orthorhombic Hg<sub>5</sub>Se<sub>2</sub>Te<sub>3</sub> (Imm2, orthorhombic) / PET-OMat-S (machine-learned potential) / E<sub>f</sub>: -0.2 eV atom⁻¹
tetragonal CdBi<sub>2</sub>S<sub>4</sub> (I-42d, tetragonal) / PBE+D3 / E<sub>f</sub>: -0.5 eV atom⁻¹
trigonal ZnMgO<sub>2</sub> (P3m1, trigonal) / rSCAN (remark: doubtful: it includes the strain energy of another functional's geometry) / E<sub>f</sub>: -2.3 eV atom⁻¹
tetragonal PdK<sub>2</sub>Br<sub>4</sub> (P4/mmm, tetragonal) / PBE / E<sub>f</sub>: -1.3 eV atom⁻¹; vs experiment: formation enthalpy = -938.1 kJ/mol (298 K)
CuAg3In4S8 (Pm) / PBEsol / E<sub>f</sub>: -0.4 eV atom⁻¹
orthorhombic Zn<sub>3</sub>MgS<sub>3</sub>Se (Amm2, orthorhombic) / MACE-MPA-0+D3(BJ) (machine-learned potential) / E<sub>f</sub>: -1.0 eV atom⁻¹
triclinic NbTaGeSe (P1, triclinic) / PET-MAD-S 1.6 (machine-learned potential) / E<sub>f</sub>: -0.5 eV atom⁻¹
monoclinic PbSi<sub>5</sub>Ge<sub>6</sub> (Cm, monoclinic) / LDA (remark: doubtful: it includes the strain energy of another functional's geometry) / E<sub>f</sub>: 0.1 eV atom⁻¹
orthorhombic Au<sub>3</sub>InO<sub>2</sub> (Pmma, orthorhombic) / SevenNet-0 (machine-learned potential) / E<sub>f</sub>: -0.3 eV atom⁻¹
trigonal TaSiC<sub>2</sub> (P3m1, trigonal) / PBEsol / E<sub>f</sub>: 0.0 eV atom⁻¹
hexagonal MoCrCN (P-6m2, hexagonal) / r2SCAN / E<sub>f</sub>: -0.2 eV atom⁻¹
orthorhombic TaTiSi<sub>4</sub> (Amm2, orthorhombic) / optB86b-vdW (remark: doubtful: it includes the strain energy of another functional's geometry) / E<sub>f</sub>: -0.4 eV atom⁻¹
rock salt AlN / PBEsol / E<sub>f</sub>: -1.4 eV atom⁻¹; vs experiment: AlN (P63mc): formation enthalpy = -318 kJ/mol (298.15 K)
trigonal Cd<sub>6</sub>Se<sub>2</sub>STe<sub>3</sub> (P31m, trigonal) / PBEsol / E<sub>f</sub>: -0.5 eV atom⁻¹
monoclinic AlGa<sub>3</sub>O<sub>6</sub> (Cm, monoclinic) / r2SCAN / E<sub>f</sub>: -2.4 eV atom⁻¹
β-TeO<sub>3</sub> / MACE-MPA-0 (machine-learned potential) / E<sub>f</sub>: -1.0 eV atom⁻¹; vs experiment: formation enthalpy = -352 kJ/mol, or -0.911 eV/atom
rhombohedral AlInO<sub>3</sub> (R-3c, rhombohedral) / PBEsol (remark: doubtful: it includes the strain energy of another functional's geometry) / E<sub>f</sub>: -2.3 eV atom⁻¹
ZrTa2C3 (P-3m1) / LDA (remark: doubtful: it includes the strain energy of another functional's geometry) / E<sub>f</sub>: -0.8 eV atom⁻¹
tetragonal NiSe (P4/nmm, tetragonal) / PBE+D3(BJ) / E<sub>f</sub>: -0.2 eV atom⁻¹; vs experiment: NiSe (phase not stated): formation enthalpy = -14.1 kcal/mol (298 K)
SrCH2O3Cl (C2/m) / PBEsol / E<sub>f</sub>: -1.8 eV atom⁻¹
trigonal Ga<sub>3</sub>AlN<sub>2</sub>P<sub>2</sub> (P3m1, trigonal) / PBEsol / E<sub>f</sub>: -0.3 eV atom⁻¹
monoclinic ZnNiS<sub>4</sub> (P2<sub>1</sub>/c, monoclinic) / LDA / E<sub>f</sub>: -0.6 eV atom⁻¹
monoclinic Ga<sub>4</sub>In<sub>4</sub>AsP<sub>7</sub> (Pm, monoclinic) / LDA (remark: doubtful: it includes the strain energy of another functional's geometry) / E<sub>f</sub>: -0.3 eV atom⁻¹
YAl3N4 (Cm) / SCAN (remark: doubtful: it includes the strain energy of another functional's geometry) / E<sub>f</sub>: -1.5 eV atom⁻¹
rhombohedral ScLuLa<sub>2</sub>O<sub>6</sub> (R3, rhombohedral) / PBEsol / E<sub>f</sub>: -3.5 eV atom⁻¹
tetragonal NbN (I4<sub>1</sub>md, tetragonal) / PET-OMat-S (machine-learned potential) / E<sub>f</sub>: -1.1 eV atom⁻¹; vs experiment: NbN (phase not stated): formation enthalpy = -237.7 kJ/mol (298 K)
trigonal SnO<sub>2</sub> (P3<sub>1</sub>21, trigonal) / PW91 (remark: doubtful: it includes the strain energy of another functional's geometry) / E<sub>f</sub>: -1.3 eV atom⁻¹; vs experiment: SnO2 (rutile, P42/mnm): formation enthalpy = -138.8 kcal/mol
monoclinic Si<sub>3</sub>Ge<sub>5</sub> (Cm, monoclinic) / PW91 (remark: doubtful: it includes the strain energy of another functional's geometry) / E<sub>f</sub>: 0.1 eV atom⁻¹
trigonal Al<sub>2</sub>Ga<sub>2</sub>Se<sub>3</sub>S (P3m1, trigonal) / r2SCAN+D3(BJ) (remark: doubtful: it includes the strain energy of another functional's geometry) / E<sub>f</sub>: -0.8 eV atom⁻¹
orthorhombic Nb<sub>2</sub>RuTiO<sub>8</sub> (C222, orthorhombic) / r2SCAN (remark: doubtful: it includes the strain energy of another functional's geometry) / E<sub>f</sub>: -2.5 eV atom⁻¹
orthorhombic BiAgO<sub>2</sub> (Pmc2<sub>1</sub>, orthorhombic) / PBEsol (remark: doubtful: it includes the strain energy of another functional's geometry) / E<sub>f</sub>: -0.7 eV atom⁻¹
GaAl3As2Sb2 (Pm) / PBEsol / E<sub>f</sub>: -0.2 eV atom⁻¹